r2SCAN gives the MnP-type PtSi(010)/3 O atoms per nm²/MnP-type PtSi(010) junction (listed from the bottom up, close-packed rows parallel) (remark: an idealized interface; a lower structure may exist) a net Bader charge per area of the O of -5.2 e/nm².